Calculations on ordered SrAs0.25P2.75 in P1, triclinic (on the lattice of Ba4AsP11) with r2SCAN meta-GGA yield a calculated band gap of 1.58 eV.

Calculations on Ba2CaSeO6 in Fm-3m, cubic with DD-RSH-CAM yield a calculated band gap of 5.99 eV.